Computed values

an SnS-type monolayer of SnS, at +4% biaxial strain, uniform polarization reversal at fixed lattice, s is the path length over all atoms | r2SCAN+rVV10 (remark: not checked against measurements) | off-centre displacement of the metal atoms along the armchair axis at s = 0.2 Å: 0.45 Å | off-centre displacement of the metal atoms along the armchair axis at s = 0.4 Å: 0.33 Å | off-centre displacement of the metal atoms along the armchair axis at s = 0.61 Å: 0.17 Å | off-centre displacement of the metal atoms along the armchair axis at s = 0.84 Å: 0.06 Å | off-centre displacement of the metal atoms along the armchair axis at s = 1.07 Å: 0.00 Å